DFT results

H-terminated Ge(100)-(2×1) (one H per dimer atom), etch step (*Ge)2(*GeH)Ge(CH3) + H2O(g) → (*Ge)2Ge(CH3)(OH) + *GeH2 (H2O breaking the Ge-Ge dimer bond), 1.28 nm² cell by r²SCAN+rVV10 → Ge-O distance at the transition state (a bond that the reaction forms) 2.23 Å, Ge-H distance at the transition state (a bond that the reaction forms) 2.23 Å, O-H distance at the transition state (a bond that the reaction breaks) 1.00 Å, Ge-Ge distance at the transition state (a bond that the reaction breaks) 3.40 Å